Computed values

* monoanion [TeO(HO2)(OH)4]⁻ in water solution, octahedral, singlet, ligand bound by 1 O, protonated at O; ligand, in any protonation state: peroxide: ωB97M-V/SMD//B3LYP-D4 with no outer waters intrinsic atomic orbital (IAO) charge of the Te atom 2.76 e, partial charge of the coordinated HO2 group in the intrinsic atomic orbital basis -0.54 e, average IAO charge per hydroxide ligand -0.52 e, q_IAO(O_oxo) -1.15 e, most positive IAO partial charge among the hydrogen atoms 0.423 e
* monoanion [TeO(C6H4O2)(OH)3]⁻ in water solution, octahedral, singlet, ligand bound by 2 phenolic O; ligand, in any protonation state: catecholate: ωB97M-V/SMD//B3LYP-D4 with no outer waters intrinsic atomic orbital (IAO) charge of the Te atom 2.76 e, intrinsic atomic orbital charge on the catecholate ligand -1.11 e, average IAO charge per hydroxide ligand -0.50 e, q_IAO(O_oxo) -1.14 e, most positive IAO partial charge among the hydrogen atoms 0.410 e
* aqueous [TeO(OH)2(H2O)], seesaw, singlet: ωB97M-V/SMD//B3LYP-D4 with no outer waters intrinsic atomic orbital (IAO) charge of the Te atom 2.05 e, average IAO charge per hydroxide ligand -0.50 e, q_IAO(O_oxo) -1.12 e, net charge on the water ligand from IAO population analysis 0.07 e, most positive IAO partial charge among the hydrogen atoms 0.423 e